Computed values

* β-Ga2O3 (C2/m), Li-for-Ga substitution, on Ga bonded to 6 O at 2.00 Å on average, magnetization 1 μB per cell at charge -1 and 0 μB per cell at charge -2, not the lowest-energy form at charge -1: r²SCAN (remark: such barriers missed their lab check, and real ones can be far lower) classical capture barrier from the configuration-coordinate curves (electron capture at charge -1) 0.89 eV, Marcus capture barrier (electron capture at charge -1) 1.33 eV
* amorphous In2O3, In atom (bonded to 4 O; to 5 O without the defect; 2.39 Å from the defect) at an O vacancy holding one H (charge +1; as H on metal; the missing O was bonded to 3 In; nearest metals In at 1.9 Å, In at 2.3 Å, In at 2.4 Å, In at 3.4 Å and In at 4.0 Å): r²SCAN (remark: not checked against measurements; a learned potential made the glass; without the cell's charged background, about 0.2 eV higher per unit of positive charge; with the core hole its sign may differ) initial-state In 1s binding-energy shift (relative to its element's mean in the defect-free film) 0.30 eV, initial-state In 1s binding-energy shift (relative to the same atom without the defect) 0.56 eV
* N2H4 on W(110) precovered with 0.5 ML O in threefold hollow sites, (2×1) cell, intact molecule, surface coverage 0.88 nm^-2: vdW-DF2 shortest bond from adsorbate N to surface W 2.39 Å
* bare a-InGaZnO4, Si atom (bonded to 3 C and Cl) of intact adsorbed SiMe3Cl, surface coverage 0.86 nm⁻²: HSE06 ΔSCF on r²SCAN+rVV10 geometries (remark: not checked against measurements; one small patch, and a learned potential made the glass; at best metastable, as a reacted form is lower) core-level Si 2p3/2 binding-energy shift (relative to Si bonded to 3 C and Cl in gaseous SiMe3Cl) 0.62 eV
* Ni(CH3CH(CH3)NCHCHNC(CH3)CH3)(iPr-dad) adsorbed on Al/Ni-terminated NiAl(110), iPr-dad: 1,4-diisopropyl-1,4-diazabutadiene: rev-vdW-DF2 (remark: this method missed its lab check) formation energy (against Ni(s), CH4(g), NH3(g) and H2(g)) 13.81 eV
* Cu (Fm-3m), Si-P pair (Si on Cu's site and P on Cu's site), 108-site supercell, 3.70 Å apart, on lattice sites 3.57 Å apart, sharing 4 host neighbours: r²SCAN change in the relaxation volume on pairing 0.0 Å³, largest displacement of a host atom 0.03 Å, Bader charge of Si 0.09 e, shortest Si-Cu distance 2.50 Å, displacement of Si off the lattice site 0.05 Å, Bader charge of P -0.57 e
* Au (Fm-3m), free-standing 1.19 nm thick (111) film, 5 atomic layers, 300 K, current along [1-21]: RPBE on rescaled r²SCAN geometries (remark: not checked against measurements) ballistic conductance per width (Fermi level shifted by -0.2 eV) 12.6 G₀/nm, ballistic conductance per width (Fermi level shifted by -0.1 eV) 12.9 G₀/nm, ballistic conductance per width (Fermi level shifted by +0.1 eV) 13.1 G₀/nm, ballistic conductance per width (Fermi level shifted by +0.2 eV) 13.0 G₀/nm
* the gas-phase dissociative electron attachment e⁻ + SbH2(NH2) → SbH(NH2) + H⁻: B2GP-PLYP-D3(BJ)//ωB97X-D3(BJ) (remark: not checked against measurements) thermochemical threshold energy at 0 K 2.09 eV